First-principles data

freestanding Hf0.5Zr0.5O2 membrane with (100) faces and 6 cation layers, derived from the antipolar orthorhombic Pbca polymorph, hkl relative to a 10.0 Å × 5.2 Å × 5.1 Å cell, alternating Hf and Zr cation planes, each surface covered with 4 H2O per 27 Å² cell by r²SCAN+rVV10 (remark: not checked against measurements) -> ⟨q_Bader⟩ of surface H2O not bound to cations 0.00 e
free-standing ZrO2 slab (parent phase: tetragonal P42/nmc, orientation: (100), cation layers: 8), 3 adsorbed H2O per face per 37 Å² surface unit cell, indices based on a 3.6 × 3.6 × 5.2 Å unit cell by r²SCAN+rVV10 (remark: not checked against measurements) -> ⟨q_Bader⟩ of surface H2O not bound to cations 0.00 e, ⟨M–H2O⟩ bond length for surface H2O on 1 metal center 2.29 Å, average Bader charge on surface H2O species coordinated to 1 metal atom 0.01 e